Relaxed structures from a DFT study of a Si vacancy near the interface of Si4O5N2 on Si(001)

They can include metastable forms and reference structures, such as a clean host or a free molecule. Learned potentials proposed many of the starting structures, and made any amorphous part.

A periodic cell (H6N22O54Si153, charge -4), relaxed in r2SCAN:
235
Lattice="11.5491 0 0 0 11.5491 0 -0.5436 -0.5228 28.8671" pbc="T T T"
O 10.914 7.288 0.145
O 0.415 11.33 0.256
O 3.305 11.298 0.294
Si 10.32 11.407 0.508
Si 9.301 3.824 0.564
O 5.153 6.018 0.584
Si 4.574 7.527 0.649
Si 4.946 11.246 0.635
Si 2.21 3.554 0.662
Si 5.202 3.28 0.833
Si 9.476 7.441 1.012
Si 2.279 7.578 1.029
Si 1.852 11.338 1.11
Si 9.559 1.77 1.799
O 5.584 8.08 1.796
Si 5.479 5.229 2.042
Si 1.798 5.511 2.031
Si 9.56 9.575 1.969
Si 5.486 1.448 2.13
Si 1.842 1.812 2.222
Si 9.385 5.496 2.22
Si 5.551 9.659 2.29
Si 1.823 9.42 2.386
Si 7.586 1.714 3.259
Si 11.356 1.84 3.399
Si 11.406 5.544 3.437
Si 7.399 5.59 3.423
Si 7.627 9.636 3.405
Si 3.658 5.548 3.516
Si 11.344 9.443 3.529
Si 3.698 1.717 3.632
Si 3.701 9.554 3.742
Si 7.506 7.592 4.728
Si 7.589 -0.072 4.828
Si 7.497 3.637 4.754
Si 11.355 7.482 4.834
Si 11.364 11.443 4.796
Si 3.699 3.675 4.933
Si 11.376 3.682 4.86
Si 3.7 7.503 4.89
Si 3.65 11.438 5.059
Si 9.478 -0.111 6.216
Si 1.736 3.67 6.248
Si 5.646 3.665 6.242
Si 9.423 3.689 6.175
Si 1.736 7.524 6.206
Si 5.643 7.546 6.204
Si 9.412 7.518 6.166
Si 5.663 11.416 6.241
Si 1.673 11.428 6.267
Si 9.438 9.471 7.535
Si 1.74 1.771 7.639
Si 5.633 1.757 7.622
Si 9.45 1.789 7.6
Si 1.737 5.614 7.594
Si 5.644 5.617 7.578
Si 9.413 5.609 7.563
Si 1.717 9.468 7.553
Si 5.617 9.471 7.577
Si 3.686 5.621 8.941
Si 3.647 9.485 8.901
Si 7.539 9.484 8.942
Si 11.361 9.48 8.923
Si 3.693 1.708 8.966
Si 7.539 1.741 8.989
Si 11.372 1.763 8.982
Si 7.527 5.646 8.984
Si 11.347 5.635 8.955
Si -0.152 -0.175 10.349
Si -0.174 3.689 10.317
Si 3.708 3.657 10.284
Si 7.493 3.684 10.301
Si 3.692 7.571 10.273
Si 7.433 7.592 10.336
Si 11.352 7.592 10.313
Si 7.473 -0.177 10.37
Si 3.768 11.343 10.354
Si 1.782 3.642 11.65
Si 9.423 3.655 11.631
Si 9.409 7.653 11.645
Si 9.446 -0.178 11.686
Si 5.593 3.681 11.706
Si 1.76 7.574 11.652
Si 5.511 7.948 11.713
Si 1.818 11.333 11.695
Si 5.618 11.028 11.833
Si 9.453 5.643 12.842
Si 5.521 5.822 12.761
Si 5.575 1.615 12.951
Si 1.767 5.593 12.954
Si 1.773 1.723 13.063
Si 9.434 1.749 13.052
Si 1.922 9.439 13.128
Si 9.368 9.524 13.152
Si 7.47 5.832 14.028
Si -0.217 5.459 14.228
Si 3.717 5.699 14.293
Si -0.133 9.431 14.342
Si 4.028 9.395 14.346
Si -0.18 1.698 14.425
Si 7.461 1.711 14.373
Si 3.722 1.765 14.426
Si 7.336 9.754 14.426
Si 7.313 3.875 15.236
Si -0.128 7.39 15.509
Si 7.492 7.66 15.535
Si 3.78 -0.206 15.748
Si 3.627 3.798 15.702
Si -0.189 -0.252 15.801
Si -0.265 3.616 15.802
Si 3.723 7.538 15.834
Si 7.662 -0.031 16.05
Si 9.059 3.887 16.698
Si 9.446 7.124 16.709
Si 5.624 4.464 16.77
Si 5.77 6.818 16.893
Si 1.701 6.88 16.889
Si 1.791 0.164 16.962
H 1.783 1.665 17.022
Si 1.711 4.377 17.017
Si 5.604 -0.037 17.266
N 9.276 5.457 17.375
Si 9.667 0.005 17.464
O 8.319 2.811 17.782
O 1.37 7.825 18.228
O 5.396 10.137 18.237
O 6.038 3.97 18.339
N 5.659 1.356 18.423
N 9.754 7.664 18.382
O 1.99 3.727 18.533
O 6.277 6.988 18.481
O 9.498 10.29 18.502
O 10.257 1.149 18.552
Si 6.907 2.619 18.573
Si 9.698 6.036 18.892
Si 1.85 -0.042 19.3
O 11.123 5.47 19.442
Si 9.388 8.961 19.393
Si 4.435 9.958 19.542
N 3.561 -0.09 19.627
O 3.42 8.684 19.571
Si 1.809 8.384 19.659
Si 4.549 1.332 19.763
Si 7.137 7.077 19.837
N 1.062 1.501 19.95
Si 10.889 1.338 20.031
Si 1.93 3.052 19.997
N 7.802 8.678 20.007
N 1.188 10.001 20.031
O 7.414 2.33 20.092
N 8.492 5.943 20.096
N 3.492 2.544 20.563
O 1.358 7.119 20.684
O 7.565 -0.295 20.821
Si 0.448 5.718 20.784
O 10.368 9.038 20.758
O 5.406 9.715 20.827
O 10.629 0.021 20.938
O 10.172 2.518 20.908
H 6.167 6.845 20.914
O 1.328 4.313 20.957
Si 7.013 9.75 21.053
Si 7.05 1.2 21.209
Si -0.095 10.201 21.15
N 5.373 1.17 21.337
Si 9.017 5.657 21.689
Si 3.881 1.62 22.045
N 10.751 5.875 22.012
H 2.897 0.536 22.082
Si 9.254 2.685 22.247
O 8.63 4.173 22.214
O 7.994 1.67 22.443
O 8.11 6.69 22.558
O 7.314 9.272 22.598
O 0.553 10.353 22.657
Si 7.235 7.816 23.298
O 5.646 7.42 23.361
O 3.952 2.048 23.631
O 10.157 2.46 23.568
H 1.306 4.792 23.687
Si 10.957 6.163 23.694
O 10.795 7.751 24.051
Si 1.011 10.886 24.136
H 7.077 4.393 24.315
N 0.857 5.464 24.295
O 3.231 8.082 24.325
O 2.515 -0.066 24.362
O 9.657 5.539 24.461
O 0.051 0.551 24.599
Si 4.714 7.51 24.681
Si 3.588 1.043 24.896
Si 10.488 1.669 24.93
N 7.834 7.752 24.908
N 0.881 9.483 25.113
N 7.114 4.954 25.155
Si 8.387 6.092 25.307
Si 10.907 8.753 25.327
O 4.916 0.266 25.407
O 4.607 6.023 25.363
O 9.792 9.915 25.423
Si 2.199 8.499 25.531
O 9.216 0.917 25.598
N 5.377 8.619 25.813
O 11.02 2.773 25.971
Si 1.348 5.543 25.951
Si 7.059 8.83 26.027
N 7.274 10.553 26.015
O 3.037 1.954 26.116
Si 5.74 5.14 26.161
O 1.816 7.072 26.203
Si 8.904 11.012 26.246
O 2.483 4.467 26.372
O 2.963 9.383 26.632
Si 5.927 -0.086 26.651
O 10.887 7.905 26.698
N 5.102 3.67 26.78
N 8.87 6.159 26.931
Si 3.408 3.285 27.011
N 0.003 5.25 26.988
Si 4.451 9.097 27.172
O 6.485 1.297 27.283
Si -0.386 3.607 27.346
O 6.302 6.036 27.402
Si 10.46 6.506 27.415
O 7.455 8.378 27.54
O 9.234 10.998 27.83
Si 6.08 2.75 27.932
N 5.099 10.532 27.872
Si 7.633 6.794 27.953
O 0.746 2.841 28.186
O 4.355 7.864 28.189
O 9.89 3.578 28.3
O 7.449 3.443 28.436
H 1.221 7.298 28.536
N 3.201 2.984 28.715

A periodic cell (H6N22O54Si153, charge -2), relaxed in r2SCAN:
235
Lattice="11.5491 0 0 0 11.5491 0 -0.5436 -0.5228 28.8671" pbc="T T T"
O 10.904 7.281 0.154
O 0.383 11.334 0.302
O 3.287 11.303 0.324
Si 10.287 11.406 0.504
Si 9.294 3.828 0.57
O 5.135 6.008 0.597
Si 4.931 11.235 0.634
Si 2.186 3.545 0.665
Si 4.558 7.519 0.657
Si 5.182 3.268 0.833
Si 9.461 7.433 1.004
Si 2.257 7.567 1.034
Si 1.831 11.334 1.131
Si 9.542 1.772 1.815
O 5.546 8.061 1.831
Si 5.453 5.22 2.049
Si 1.774 5.503 2.048
Si 9.533 9.564 1.966
Si 5.463 1.441 2.143
Si 1.817 1.81 2.244
Si 9.362 5.502 2.231
Si 5.515 9.647 2.299
Si 1.796 9.407 2.393
Si 7.562 1.7 3.276
Si 11.324 1.834 3.427
Si 7.373 5.584 3.429
Si 7.596 9.632 3.405
Si 3.633 5.537 3.528
Si 11.371 5.533 3.458
Si 11.312 9.434 3.53
Si 3.675 1.703 3.648
Si 3.668 9.544 3.754
Si 7.47 7.589 4.725
Si 7.554 -0.087 4.837
Si 7.467 3.627 4.751
Si 11.319 7.481 4.839
Si 11.326 11.424 4.81
Si 3.671 3.661 4.943
Si 11.324 3.667 4.889
Si 3.672 7.492 4.897
Si 3.615 11.425 5.07
Si 5.622 3.646 6.242
Si 1.7 3.653 6.25
Si 9.357 3.663 6.217
Si 1.702 7.515 6.208
Si 5.613 7.536 6.212
Si 9.368 7.514 6.173
Si 5.63 11.4 6.248
Si 9.436 11.414 6.23
Si 1.637 11.411 6.273
Si 5.597 1.739 7.626
Si 9.374 1.743 7.638
Si 1.683 1.756 7.636
Si 1.7 5.598 7.586
Si 5.626 5.601 7.577
Si 9.365 5.612 7.582
Si 1.676 9.456 7.563
Si 5.579 9.461 7.59
Si 9.378 9.457 7.566
Si 3.647 1.725 8.94
Si 3.658 5.6 8.908
Si 11.314 5.624 8.948
Si 3.61 9.472 8.909
Si 11.313 9.472 8.924
Si 11.315 1.763 8.979
Si 7.487 5.633 9.013
Si 7.47 9.455 8.995
Si 7.452 1.664 9.057
Si 3.632 -0.179 10.322
Si 11.296 -0.171 10.331
Si -0.194 3.685 10.312
Si 3.677 3.655 10.268
Si 7.502 3.651 10.293
Si 3.646 7.539 10.251
Si 11.317 7.581 10.302
Si 7.391 7.575 10.402
Si 7.346 11.28 10.512
Si 9.421 3.641 11.639
Si 1.765 3.658 11.643
Si 5.593 3.662 11.644
Si 1.728 7.574 11.627
Si 1.706 -0.175 11.662
Si 9.386 -0.185 11.724
Si 9.396 7.636 11.662
Si 5.418 7.778 11.762
Si 5.333 11.194 11.959
Si 9.469 5.626 12.85
Si 5.533 5.707 12.788
Si 1.773 5.606 12.948
Si 5.557 1.732 13.016
Si 2 9.477 13.031
Si 1.766 1.749 13.059
Si 9.441 1.753 13.073
Si 9.399 9.503 13.155
Si 4.386 9.628 13.911
Si 7.495 5.811 14.033
Si -0.197 5.465 14.23
Si 3.732 5.695 14.284
Si -0.049 9.443 14.333
Si -0.158 1.719 14.443
Si 7.482 1.721 14.396
Si 3.705 1.844 14.448
Si 7.395 9.697 14.529
Si 7.356 3.876 15.267
Si -0.051 7.406 15.49
Si 3.926 -0.177 15.635
Si 7.591 7.612 15.57
Si 3.66 3.84 15.727
Si 3.918 7.633 15.664
Si -0.111 -0.244 15.792
Si -0.217 3.646 15.821
Si 7.714 -0.017 16.075
Si 9.109 3.891 16.719
Si 9.55 7.12 16.73
Si 5.667 4.477 16.789
Si 1.844 6.982 16.796
Si 1.908 0.093 16.904
Si 5.838 6.827 16.894
H 1.97 1.597 16.955
Si 1.783 4.434 17.024
Si 5.659 -0.014 17.269
N 9.333 5.462 17.379
Si 9.741 -0.01 17.458
O 8.357 2.818 17.789
O 1.49 7.88 18.15
O 5.418 10.148 18.198
O 6.075 3.983 18.35
N 5.698 1.371 18.42
N 9.829 7.661 18.392
O 10.295 1.151 18.525
O 2.042 3.77 18.528
O 6.301 7.014 18.484
O 9.549 10.276 18.478
Si 6.946 2.631 18.588
Si 9.736 6.033 18.908
Si 1.906 -0.045 19.27
O 11.152 5.444 19.442
Si 9.442 8.96 19.397
Si 4.482 9.966 19.528
N 3.609 -0.081 19.609
Si 1.864 8.393 19.623
O 3.475 8.689 19.569
Si 4.589 1.342 19.769
Si 7.17 7.093 19.842
N 1.11 1.507 19.884
Si 10.936 1.343 20.008
Si 1.975 3.065 19.985
N 7.852 8.687 19.996
N 1.23 10.006 19.997
O 7.45 2.337 20.099
N 8.518 5.952 20.093
N 3.529 2.548 20.56
O 1.384 7.121 20.617
O 7.612 -0.286 20.817
Si 0.48 5.718 20.779
O 10.417 9.046 20.754
O 5.461 9.73 20.8
O 10.687 0.025 20.91
O 10.218 2.515 20.891
H 6.194 6.872 20.913
O 1.362 4.312 20.951
Si 7.063 9.758 21.049
Si -0.04 10.206 21.138
Si 7.09 1.204 21.218
N 5.41 1.177 21.339
Si 9.044 5.663 21.69
N 10.782 5.889 22.007
H 2.931 0.536 22.072
Si 3.913 1.623 22.05
Si 9.3 2.686 22.236
O 8.672 4.171 22.194
O 8.041 1.672 22.443
O 8.123 6.686 22.555
O 7.344 9.268 22.591
O 0.6 10.354 22.643
Si 7.247 7.815 23.296
O 5.655 7.429 23.361
O 3.973 2.047 23.636
O 10.2 2.466 23.558
H 1.294 4.761 23.709
Si 10.97 6.164 23.697
O 10.804 7.747 24.065
Si 1.027 10.883 24.135
H 7.078 4.381 24.322
N 0.865 5.459 24.303
O 3.235 8.079 24.331
O 2.529 -0.065 24.362
O 9.663 5.536 24.453
O 0.058 0.541 24.597
Si 4.72 7.506 24.679
Si 3.596 1.045 24.9
Si 10.5 1.665 24.922
N 7.84 7.747 24.91
N 0.887 9.483 25.115
N 7.118 4.944 25.161
Si 8.392 6.084 25.302
Si 10.913 8.754 25.336
O 4.919 0.268 25.424
O 4.611 6.017 25.359
O 9.793 9.912 25.432
Si 2.201 8.494 25.535
O 9.217 0.917 25.582
N 5.381 8.609 25.822
O 11.016 2.765 25.979
Si 1.346 5.542 25.959
Si 7.064 8.825 26.027
N 7.273 10.55 26.023
O 3.035 1.954 26.12
Si 5.74 5.133 26.16
O 1.812 7.071 26.211
Si 8.903 11.017 26.237
O 2.478 4.468 26.393
O 2.964 9.372 26.646
Si 5.928 -0.09 26.661
O 10.887 7.91 26.713
N 5.097 3.667 26.795
N 8.87 6.153 26.931
Si 3.4 3.282 27.016
N 0 5.247 26.999
Si 4.453 9.086 27.176
O 6.484 1.289 27.311
Si -0.4 3.606 27.347
O 6.294 6.026 27.41
Si 10.457 6.506 27.418
O 7.457 8.373 27.545
O 9.226 11.017 27.829
Si 6.07 2.745 27.939
Si 7.628 6.787 27.942
N 5.094 10.525 27.886
O 0.714 2.828 28.207
O 4.359 7.865 28.214
O 9.875 3.586 28.308
O 7.425 3.44 28.478
H 1.199 7.278 28.541
N 3.179 2.976 28.728

A periodic cell (H6N22O54Si153, charge -2), relaxed in r2SCAN:
235
Lattice="11.5491 0 0 0 11.5491 0 -0.5436 -0.5228 28.8671" pbc="T T T"
O 10.909 7.294 0.159
O 3.286 11.333 0.322
O 0.385 11.362 0.306
Si 10.289 11.426 0.508
Si 9.298 3.842 0.574
O 5.123 6.028 0.595
Si 4.931 11.252 0.628
Si 2.189 3.559 0.659
Si 4.555 7.542 0.657
Si 5.186 3.282 0.834
Si 9.466 7.453 1.006
Si 2.256 7.602 1.028
Si 1.833 11.363 1.133
Si 9.547 1.796 1.827
O 5.541 8.081 1.836
Si 5.451 5.241 2.044
Si 1.777 5.532 2.03
Si 9.536 9.587 1.968
Si 5.465 1.457 2.146
Si 9.364 5.523 2.231
Si 1.818 1.839 2.251
Si 5.514 9.67 2.296
Si 1.798 9.437 2.396
Si 7.56 1.732 3.278
Si 11.329 1.877 3.441
Si 7.37 5.617 3.419
Si 11.382 5.572 3.445
Si 7.595 9.664 3.403
Si 3.631 5.568 3.519
Si 11.315 9.474 3.534
Si 3.678 1.736 3.651
Si 3.67 9.578 3.756
Si 7.461 3.667 4.746
Si 7.47 7.621 4.72
Si 7.555 -0.053 4.837
Si 11.329 -0.085 4.816
Si 11.325 7.515 4.834
Si 3.67 3.701 4.94
Si 11.336 3.728 4.894
Si 3.672 7.524 4.892
Si 3.614 -0.09 5.073
Si 5.63 -0.106 6.248
Si 9.436 -0.085 6.23
Si 5.617 3.697 6.243
Si 9.354 3.733 6.198
Si 1.707 7.554 6.208
Si 5.613 7.574 6.208
Si 9.372 7.553 6.162
Si 1.639 -0.095 6.281
Si 1.713 3.708 6.264
Si 9.392 9.494 7.549
Si 1.686 1.806 7.64
Si 5.593 1.789 7.62
Si 9.399 1.824 7.606
Si 1.71 5.656 7.61
Si 5.613 5.652 7.589
Si 9.351 5.667 7.589
Si 1.675 9.493 7.564
Si 5.579 9.499 7.583
Si 3.647 1.783 8.945
Si 11.303 5.648 8.944
Si 3.614 9.522 8.909
Si 11.313 9.497 8.925
Si 7.483 1.784 9.001
Si 11.316 1.807 8.978
Si 3.666 5.677 8.957
Si 7.465 5.711 9.032
Si 7.482 9.512 8.967
Si 3.613 -0.13 10.312
Si 11.328 -0.137 10.314
Si -0.191 3.72 10.327
Si 3.661 3.713 10.286
Si 7.492 3.732 10.311
Si 3.598 7.634 10.315
Si 11.305 7.592 10.288
Si 7.456 -0.147 10.388
Si 7.384 7.671 10.429
Si 9.417 3.664 11.646
Si 1.704 -0.209 11.684
Si 9.421 -0.165 11.703
Si 5.487 -0.116 11.745
Si 1.763 3.681 11.681
Si 5.572 3.796 11.66
Si 1.661 7.608 11.671
Si 9.396 7.632 11.659
Si 5.396 7.861 11.837
Si 9.448 5.635 12.874
Si 5.465 5.796 12.913
Si 5.569 1.851 13.001
Si 1.762 5.63 12.992
Si 1.774 1.729 13.052
Si 9.456 1.756 13.064
Si 1.987 9.464 13.086
Si 9.41 9.495 13.123
Si 5.193 9.839 13.518
Si 7.477 5.809 14.071
Si -0.221 5.438 14.254
Si -0.071 9.394 14.319
Si -0.151 1.679 14.438
Si 7.493 1.731 14.376
Si 3.718 1.776 14.439
Si 3.664 5.779 14.427
Si 7.45 9.643 14.541
Si 7.324 3.862 15.284
Si -0.078 7.366 15.525
Si 4.046 11.19 15.509
Si 3.619 3.793 15.726
Si 7.49 7.561 15.651
Si -0.249 3.584 15.82
Si -0.076 11.253 15.776
Si 3.756 7.688 15.908
Si 7.714 -0.023 16.054
Si 9.086 3.851 16.719
Si 9.51 7.085 16.746
Si 1.995 -0.084 16.836
Si 5.623 4.421 16.804
H 2.16 1.416 16.885
Si 1.777 6.844 16.892
Si 1.718 4.351 17.038
Si 5.705 6.766 16.977
Si 5.669 -0.089 17.261
Si 9.77 -0.08 17.431
N 9.316 5.419 17.391
O 8.335 2.753 17.767
O 1.381 7.741 18.242
O 5.436 10.082 18.202
N 5.689 1.298 18.407
O 6.05 3.91 18.357
N 9.817 7.611 18.405
O 10.274 1.095 18.502
O 2.017 3.661 18.521
O 6.274 6.913 18.54
O 9.527 10.218 18.456
Si 6.93 2.566 18.577
Si 9.736 5.985 18.919
Si 1.909 -0.14 19.241
Si 9.431 8.912 19.4
O 11.151 5.399 19.459
O 3.456 8.619 19.544
Si 4.477 9.889 19.515
N 3.608 -0.157 19.599
Si 1.847 8.309 19.66
Si 4.581 1.267 19.76
N 1.103 1.412 19.848
Si 7.168 7.028 19.871
Si 10.927 1.278 19.983
Si 1.96 2.977 19.979
N 7.842 8.63 19.995
N 1.227 9.936 20.012
O 7.448 2.274 20.084
N 8.523 5.899 20.113
N 3.516 2.471 20.551
O 1.401 7.046 20.693
O 7.598 -0.347 20.801
Si 0.482 5.648 20.799
O 10.406 9 20.758
O 5.445 9.655 20.798
O 10.663 -0.033 20.888
O 10.224 2.459 20.87
O 1.348 4.226 20.95
H 6.215 6.822 20.966
Si 7.049 9.7 21.042
Si -0.049 10.162 21.14
Si 7.09 1.145 21.206
N 5.41 1.119 21.33
Si 9.048 5.609 21.706
Si 3.914 1.564 22.042
N 10.782 5.831 22.026
H 2.947 0.464 22.078
Si 9.308 2.631 22.22
O 8.673 4.113 22.198
O 8.054 1.609 22.425
O 8.132 6.633 22.582
O 7.344 9.224 22.586
O 0.583 10.346 22.647
Si 7.252 7.776 23.3
O 5.659 7.396 23.37
O 10.215 2.423 23.541
O 3.968 2.018 23.62
H 1.32 4.77 23.719
Si 10.971 6.141 23.707
O 10.796 7.729 24.06
Si 1.027 10.867 24.137
H 7.083 4.366 24.34
N 0.872 5.452 24.317
O 3.238 8.067 24.335
O 2.53 -0.085 24.369
O 9.672 5.512 24.478
O 0.069 0.525 24.621
Si 4.722 7.495 24.685
Si 3.597 1.031 24.896
Si 10.506 1.651 24.923
N 7.844 7.732 24.915
N 0.887 9.463 25.11
N 7.122 4.934 25.175
Si 8.398 6.072 25.314
Si 10.912 8.738 25.33
O 4.927 0.264 25.42
O 4.612 6.012 25.377
O 9.796 9.901 25.439
Si 2.205 8.485 25.538
O 9.221 0.909 25.581
N 5.385 8.609 25.819
O 11.008 2.766 25.974
Si 1.353 5.539 25.97
Si 7.068 8.821 26.023
N 7.278 10.546 26.022
O 3.044 1.948 26.115
Si 5.744 5.131 26.172
O 1.825 7.065 26.228
Si 8.908 11.011 26.239
O 2.482 4.46 26.396
O 2.966 9.374 26.642
Si 5.936 -0.089 26.658
O 10.892 7.898 26.708
N 5.102 3.662 26.798
N 8.872 6.147 26.944
Si 3.406 3.275 27.013
N 0.006 5.244 27.009
Si 4.457 9.094 27.17
O 6.491 1.29 27.311
Si -0.398 3.602 27.344
O 6.298 6.024 27.421
Si 10.461 6.502 27.425
O 7.46 8.375 27.542
O 9.225 11.023 27.834
Si 6.077 2.744 27.941
Si 7.631 6.791 27.948
N 5.095 10.534 27.882
O 0.719 2.822 28.201
O 4.368 7.879 28.214
O 9.883 3.585 28.314
O 7.43 3.443 28.479
H 1.196 7.326 28.539
N 3.184 2.978 28.727

A periodic cell (H6N22O54Si153, charge -1, net moment 1 μB), relaxed in r2SCAN:
235
Lattice="11.5491 0 0 0 11.5491 0 -0.5436 -0.5228 28.8671" pbc="T T T"
O 10.907 7.3 0.162
O 3.286 11.338 0.323
O 0.383 11.366 0.306
Si 10.288 11.431 0.506
Si 9.295 3.849 0.575
O 5.125 6.032 0.595
Si 4.929 11.258 0.626
Si 2.188 3.563 0.658
Si 4.554 7.545 0.655
Si 5.186 3.286 0.833
Si 9.463 7.457 1.006
Si 2.254 7.603 1.024
Si 1.832 11.366 1.131
Si 9.545 1.801 1.825
O 5.535 8.083 1.84
Si 5.45 5.245 2.042
Si 1.775 5.535 2.03
Si 9.534 9.592 1.965
Si 5.464 1.461 2.144
Si 1.817 1.842 2.249
Si 9.362 5.527 2.232
Si 5.512 9.674 2.293
Si 1.797 9.438 2.39
Si 7.559 1.735 3.275
Si 11.328 1.88 3.437
Si 7.368 5.62 3.42
Si 11.38 5.574 3.444
Si 7.593 9.667 3.397
Si 3.629 5.572 3.517
Si 11.314 9.476 3.528
Si 3.677 1.74 3.647
Si 3.667 9.581 3.751
Si 7.459 3.668 4.744
Si 7.468 7.625 4.715
Si 7.552 -0.052 4.831
Si 11.329 -0.083 4.809
Si 11.325 7.519 4.829
Si 3.669 3.704 4.935
Si 11.336 3.729 4.892
Si 3.671 7.528 4.888
Si 3.612 -0.087 5.068
Si 5.628 -0.104 6.241
Si 9.435 -0.086 6.219
Si 5.614 3.698 6.239
Si 9.353 3.73 6.194
Si 1.706 7.558 6.203
Si 5.611 7.578 6.203
Si 9.37 7.556 6.155
Si 1.638 -0.093 6.275
Si 1.714 3.71 6.261
Si 9.393 9.496 7.54
Si 1.685 1.806 7.633
Si 5.59 1.789 7.613
Si 9.399 1.817 7.599
Si 1.71 5.66 7.604
Si 5.611 5.655 7.582
Si 9.35 5.668 7.578
Si 1.675 9.496 7.559
Si 5.577 9.503 7.576
Si 3.645 1.78 8.941
Si 11.301 5.647 8.931
Si 3.613 9.524 8.902
Si 11.312 9.5 8.917
Si 7.482 1.781 8.99
Si 11.316 1.799 8.971
Si 3.666 5.682 8.951
Si 7.465 5.711 9.02
Si 7.483 9.515 8.956
Si 3.608 -0.133 10.311
Si 11.334 -0.141 10.316
Si 3.657 3.714 10.272
Si 7.497 3.73 10.294
Si 11.351 3.716 10.308
Si 3.595 7.64 10.313
Si 11.301 7.591 10.272
Si 7.46 -0.148 10.382
Si 7.391 7.672 10.413
Si 9.417 3.666 11.636
Si 5.576 3.789 11.634
Si 9.398 7.638 11.647
Si 9.422 -0.155 11.698
Si 5.486 -0.102 11.736
Si 1.753 3.667 11.656
Si 1.651 7.61 11.66
Si 1.708 11.325 11.697
Si 5.406 7.867 11.821
Si 9.451 5.639 12.858
Si 5.491 5.792 12.876
Si 1.764 1.727 13.042
Si 5.574 1.86 12.997
Si 1.728 5.618 12.954
Si 9.454 1.766 13.061
Si 1.964 9.44 13.106
Si 9.415 9.504 13.107
Si 5.271 9.839 13.499
Si 7.484 5.814 14.058
Si -0.229 5.438 14.25
Si 3.659 5.689 14.331
Si -0.088 9.412 14.316
Si -0.154 1.682 14.435
Si 7.492 1.741 14.378
Si 3.711 1.778 14.418
Si 7.484 9.673 14.538
Si 7.329 3.876 15.277
Si -0.117 7.379 15.504
Si 4.059 11.236 15.517
Si 7.514 7.584 15.618
Si 3.611 3.779 15.728
Si -0.078 -0.285 15.78
Si -0.267 3.588 15.815
Si 3.727 7.414 15.966
Si 7.722 -0.002 16.064
Si 9.077 3.861 16.729
Si 1.99 -0.078 16.849
Si 5.62 4.422 16.797
Si 9.5 7.09 16.758
H 2.164 1.421 16.888
Si 1.667 6.839 16.925
Si 1.7 4.334 17.036
Si 5.787 6.775 16.975
Si 5.675 -0.07 17.269
Si 9.775 -0.066 17.441
N 9.308 5.428 17.398
O 8.325 2.763 17.769
O 1.353 7.778 18.247
O 5.422 10.088 18.184
O 6.042 3.921 18.344
N 5.687 1.311 18.412
N 9.808 7.622 18.406
O 10.273 1.112 18.504
O 2.01 3.667 18.516
O 6.297 6.932 18.536
O 9.53 10.227 18.454
Si 6.925 2.578 18.588
Si 9.733 5.996 18.93
Si 1.907 -0.126 19.256
Si 9.431 8.926 19.407
O 11.158 5.42 19.454
O 3.449 8.63 19.519
Si 4.473 9.9 19.51
N 3.608 -0.145 19.595
Si 1.841 8.328 19.674
Si 4.578 1.279 19.77
N 1.1 1.424 19.849
Si 7.177 7.045 19.888
Si 10.923 1.291 19.99
Si 1.958 2.987 19.985
N 7.842 8.647 20
N 1.228 9.952 20.024
O 7.439 2.295 20.092
N 8.522 5.909 20.118
N 3.515 2.484 20.55
O 1.405 7.057 20.688
O 7.591 -0.33 20.796
Si 0.48 5.661 20.806
O 10.412 9.009 20.756
O 5.444 9.663 20.786
O 10.656 -0.024 20.884
O 10.22 2.473 20.873
O 1.347 4.238 20.944
H 6.201 6.833 20.958
Si 7.046 9.717 21.049
Si 7.086 1.16 21.215
Si -0.052 10.176 21.153
N 5.405 1.131 21.334
Si 9.047 5.622 21.719
N 10.783 5.844 22.027
H 2.939 0.481 22.075
Si 3.91 1.579 22.052
Si 9.307 2.643 22.229
O 8.67 4.125 22.199
O 8.053 1.621 22.429
O 8.125 6.657 22.57
O 7.338 9.241 22.588
O 0.579 10.362 22.653
Si 7.247 7.791 23.307
O 5.656 7.41 23.368
O 10.216 2.434 23.544
O 3.966 2.03 23.625
H 1.286 4.738 23.741
Si 10.973 6.151 23.714
O 10.801 7.738 24.064
Si 1.026 10.88 24.148
H 7.083 4.369 24.343
N 0.872 5.459 24.317
O 3.236 8.077 24.334
O 2.531 -0.075 24.368
O 9.663 5.524 24.466
O 0.07 0.54 24.626
Si 4.719 7.504 24.686
Si 3.595 1.04 24.903
Si 10.505 1.662 24.93
N 7.843 7.741 24.917
N 0.886 9.474 25.114
N 7.119 4.944 25.174
Si 8.395 6.079 25.317
Si 10.911 8.749 25.335
O 4.926 0.275 25.422
O 4.609 6.02 25.374
O 9.795 9.911 25.436
Si 2.204 8.495 25.538
O 9.218 0.919 25.581
N 5.384 8.616 25.82
O 11.004 2.78 25.976
Si 1.352 5.548 25.973
Si 7.066 8.829 26.027
N 7.276 10.554 26.023
O 3.039 1.957 26.117
Si 5.74 5.139 26.171
O 1.82 7.075 26.225
Si 8.906 11.019 26.238
O 2.481 4.47 26.399
O 2.965 9.383 26.643
Si 5.936 -0.081 26.66
O 10.888 7.908 26.713
N 5.1 3.669 26.799
N 8.872 6.154 26.945
Si 3.404 3.284 27.015
N 0.005 5.253 27.012
Si 4.456 9.101 27.171
O 6.492 1.297 27.313
Si -0.4 3.612 27.348
O 6.295 6.033 27.419
Si 10.46 6.511 27.428
O 7.459 8.382 27.546
O 9.225 11.03 27.833
Si 6.076 2.752 27.94
Si 7.628 6.796 27.948
N 5.094 10.54 27.883
O 0.718 2.829 28.201
O 4.367 7.887 28.216
O 9.883 3.594 28.32
O 7.428 3.453 28.481
H 1.192 7.326 28.536
N 3.183 2.985 28.729
